Calculated properties

We ran r²SCAN on TaAlSi (Fdd2) and found that its net magnetic moment μ is 0.00 μ_B/atom. We ran r²SCAN on Mg6HgZn3 (P6_3mc) and found that its net magnetic moment μ is 0.00 μ_B/atom. We ran r2SCAN+D4 on Ag(C3H4N2)2(BF4) (P-1) and found that its net magnetic moment μ is 0.00 μ_B/atom. We ran GGA-PBEsol on BaCaAg10 (P6/mmm) and found that its net magnetic moment μ is 0.00 μ_B/atom. When In3BO3 (P63/m) is calculated with r2SCAN+rVV10, the net magnetic moment μ is 0.00 μ_B/atom. We ran r²SCAN on Au2InAlTe4 (I-4) and found that its net magnetic moment μ is 0.00 μ_B/atom. We ran r²SCAN on LiCo3Ni4Si14 (Immm) and found that its net magnetic moment μ is 0.00 μ_B/atom. When KAg2SbS4 (I-42m) is calculated with r²SCAN, the net magnetic moment μ is 0.00 μ_B/atom. We ran HSE06+D3 on TlPb2BiSe4 (R-3m) and found that its net magnetic moment μ is 0.00 μ_B/atom. We ran r2SCAN+rVV10 on BiSbPo (P3m1) and found that its net magnetic moment μ is 0.00 μ_B/atom. When SrCu10O6 (Pnna) is calculated with r2SCAN+U, the net magnetic moment μ is 0.00 μ_B/atom. When Nb3TeI7 (P6_3mc) is calculated with r2SCAN+D4, the net magnetic moment μ is 0.00 μ_B/atom. When HgZn2SbI3 (Pmm2) is calculated with r2SCAN+rVV10, the net magnetic moment μ is 0.00 μ_B/atom. When In2GeSe4 (P6_3mc) is calculated with r2SCAN+rVV10, the net magnetic moment μ is 0.00 μ_B/atom. When Re3Ru2OsB9 (R3m) is calculated with r²SCAN, the net magnetic moment μ is 0.00 μ_B/atom. When 2H-tungsten(IV) telluride is calculated with rev-vdW-DF2, the net magnetic moment μ is 0.00 μ_B/atom. We ran r²SCAN on zinc metaborate (I-4) and found that its net magnetic moment μ is 0.00 μ_B/atom. We ran r2SCAN+U on Li3MnAl3O8 (R-3m) and found that its net magnetic moment μ is 0.00 μ_B/atom. When LaP (Pm-3m) is calculated with r²SCAN, the net magnetic moment μ is 0.00 μ_B/atom. We ran r2SCAN+rVV10 on B5C2 (C2) and found that its net magnetic moment μ is 0.00 μ_B/atom. When Cu2CdZnTe4 (Pmn2_1) is calculated with r²SCAN, the net magnetic moment μ is 0.00 μ_B/atom. We ran r²SCAN on Mg2HgTe3 (Fdd2) and found that its net magnetic moment μ is 0.00 μ_B/atom. When Li2MgTa2Nb2O8 (P2/m) is calculated with r²SCAN, the net magnetic moment μ is 0.00 μ_B/atom. We ran r²SCAN on Fe3Rh2Ir3 (P4/mmm) and found that its net magnetic moment μ is 0.00 μ_B/atom.